| Formula | Symmetry | Functional | Nearest-neighbour Ni–O distance [Å] | Nearest-neighbour Bi–O distance [Å] | Nearest-neighbour Y–O distance [Å] |
|---|---|---|---|---|---|
| YBiNi2O6 | R3 | r2SCAN+U | 2.03 | 2.11 | 2.20 |